Simulation summary

Within r2SCAN, V2MoMn (space group Fm-3m) is found to have an ε2 at 3 eV excluding the intraband (Drude) term of 29 and an ε2 at 5 eV excluding the intraband (Drude) term of 13.
Within r2SCAN, Ag1 Ca1 Ge1 (space group Imm2) is found to have an ε2 at 0.5 eV excluding the intraband (Drude) term of 18, an ε2 at 0.75 eV excluding the intraband (Drude) term of 11, an ε2 at 1 eV excluding the intraband (Drude) term of 6.5, an ε2 at 1.25 eV excluding the intraband (Drude) term of 7.8, an ε2 at 1.5 eV excluding the intraband (Drude) term of 9.6 and an ε2 at 2 eV excluding the intraband (Drude) term of 19.
Within r2SCAN, As2 Ca1 Ni4 Sb1 (space group P4/mmm) is found to have an ε2 at 0.5 eV excluding the intraband (Drude) term of 40, an ε2 at 0.75 eV excluding the intraband (Drude) term of 35, an ε2 at 1 eV excluding the intraband (Drude) term of 25, an ε2 at 1.25 eV excluding the intraband (Drude) term of 16, an ε2 at 1.5 eV excluding the intraband (Drude) term of 13 and an ε2 at 2 eV excluding the intraband (Drude) term of 12.
Within r2SCAN, Cu1 Pt4 Zn8 (space group Pmm2) is found to have an ε2 at 3 eV excluding the intraband (Drude) term of 10 and an ε2 at 5 eV excluding the intraband (Drude) term of 7.7.